Simulation summary

At the r²SCAN level, LaIrAl (#62) shows a theoretical band gap E_g of 0.00 eV.

According to PBEsol+U, the (001) surface of CuSnSbSe3 (P21/m) (8.7 Å film) (remark: doubtful: it includes the strain energy of another functional's geometry) has a surface energy per unit area of 0.22 J/m².

At the PET-OMat-S (machine-learned potential) level, Fe₄Co₇Pt₃ (#99) shows an arithmetic mean of the Voigt and Reuss shear moduli of 78.58 GPa, a modulus of elasticity (Hill average) of 206.3 GPa, a C11 of 261.2 GPa, a C12 of 124.0 GPa, a C13 of 163.5 GPa and a C33 of 225.6 GPa.

According to BLYP, the (101) surface plane of Cs₂Ga₃ (#139) (5.8 Å film) (remark: doubtful) has a theoretical direct gap E_g,dir of 0.762 eV.